Simulation summary

Within optB88-vdW//rev-vdW-DF2, the reaction Ti(N(CH3)2)3(Cp)* → Ti(N(CH3)2)3* + (Cp)* on Si-terminated C54-TiSi2(111) precovered with 7.7 CH3 per nm² (slab cell with a surface area of 1.82 nm²) (remark: the same calculation in rev-vdW-DF2 missed its lab check on clean surfaces' barriers; the surface itself rearranges; only an estimate, as no saddle converged; it binds differently on the clean surface) is found to have an energy of the transition state less that on the clean surface, both relative to the gas of 1.43 eV.

Within HSE06//r2SCAN+rVV10, the removal of one surface atom as CBr2(g) on diamond(100)-(2×1), with one H on each dimer atom, after replacing 15.8 H per nm² by Br (1.01 nm² slab cell) (remark: not checked against measurements; a rebuilt layer, which a real surface needn't reach; an upper bound) is found to have a removal energy (at the easiest site found, with any ligands taken from the surface) of 4.96 eV.

Within r2SCAN-D4//ωB97X-D3(BJ), an intermediate of the gas-phase ligand exchange Ti(N(CH3)2)2Cl2 + AlH3 → TiH(N(CH3)2)2Cl + AlH2Cl (2S+1 = 1, both reactant-side and product-side bonds present) (remark: not checked against measurements) is found to have an enthalpy at 298 K relative to the separated reactants of -95.9 kJ/mol.

The reaction Sr(CH3COO)2* → Sr vacancy + Sr(CH3COO)2(g) at a top Sr atom (originally bonded to 7 F) on SrF2(111) (1.29 nm² cell) was studied in HSE06-D3(BJ)//r2SCAN+rVV10 (remark: not checked against measurements), where its desorption energy of the etch product equals 5.76 eV.